First-principles data

compound	space group	functional	colour CIELAB (L*)	colour CIELAB (a*)	colour CIELAB (b*)	colour CIELAB (C*)
Sc2Mg2Hf3	Cmmm	r2SCAN meta-GGA	82	2	6	7